DFT results

According to Stillinger-Weber (force field), Zn6SSe2Te3 (Pmm2) has a minimum optical phonon frequency ω_min at the Γ point (imaginary modes negative) of 53.08 cm⁻¹.

According to DFT-PBEsol, orthorhombic CdHgSeTe (Pmm2, #25) (remark: without LO-TO splitting) has a highest-frequency Γ mode without LO–TO splitting of 171 cm⁻¹.

According to DFT-PBEsol, rhombohedral Na4HgP2 (R-3m, #166) (-0.75% uniaxial strain parallel to [0001]) (remark: doubtful) has a relative permittivity ε_r (electronic contribution, averaged over directions) of 6.091 and a directionally averaged long-wavelength refractive index of 2.468.

At the DFT-PBEsol level, cubic ZrCo3 (Pm-3m, #221) shows a D(E) averaged from about 0.2 eV below to about 0.2 eV above E_F of 1.275 states/eV per atom, a mean Fermi speed of 2.436 10⁵ m/s, a Voigt–Reuss–Hill shear modulus of 76.72 GPa, a modulus of elasticity (Hill average) of 203.3 GPa, a C11 of 257.2 GPa and a C12 of 161.5 GPa.